| Formula | Case | Theory | Remark | Result |
|---|---|---|---|---|
| baddeleyite (ZrO<sub>2</sub>) | Cl<sub>O</sub>–Mg<sub>Zr</sub> center, charge -1, on the O site with 3 Zr at 2.05 to 2.16 Å, atom: Cl with 1 Mg at 2.32 Å, 2 Zr at 2.46 to 2.54 Å and 6 O at 2.70 to 2.96 Å, part of the defect | PBEsol ΔSCF on r2SCAN geometries | such values missed their lab check, which had only other elements | core-level Cl 2p binding-energy shift (relative to Cl on O's site at charge +1) -0.65 eV |
| zinc blende CdTe | Cl<sub>Te</sub>–In<sub>Cd</sub> center, charge 0, atom: Cl with 3 Cd at 2.75 to 2.76 Å and 1 In at 3.31 Å, part of the defect | HSE06 ΔSCF on r2SCAN geometries | such values missed their lab check, which had only other elements | core-level Cl 2p binding-energy shift (relative to Cl on Te's site at charge +1) -0.56 eV |